Within HSE06, a vanadium substitutional on silicon paired with a vacancy on the carbon sublattice in 4H-SiC (4H polytype, charge 0, spin 1/2, on the hexagonal site of C and the hexagonal site of Si, about Cs symmetry, nucleus: C with 3 Si at 1.86 to 1.89 Å and 1 V at 2.05 Å, 2.05 Å from the atom with the most spin) is found to have a smallest-magnitude principal value of the ¹³C hyperfine tensor of -17.2 MHz, a principal ¹³C hyperfine coupling constant of intermediate magnitude of -17.6 MHz, a ¹³C hyperfine principal value Azz (largest in magnitude) of -19.3 MHz and a core-polarization correction to the ¹³C Fermi-contact hyperfine coupling of 2.87 MHz. A substitutional lithium dopant in cubic C in Fd-3m (charge 0, spin 3/2, about C3v symmetry, nucleus: C with 4 C at 1.48 to 1.55 Å, 1.48 Å from the atom with the most spin, mean of 3 alike) was studied in HSE06, where its smallest-magnitude principal value of the ¹³C hyperfine tensor equals -4.27 MHz, its principal ¹³C hyperfine coupling constant of intermediate magnitude equals -6.78 MHz, its ¹³C hyperfine principal value Azz (largest in magnitude) equals -7.57 MHz and its core-polarization correction to the ¹³C Fermi-contact hyperfine coupling equals 0.09 MHz.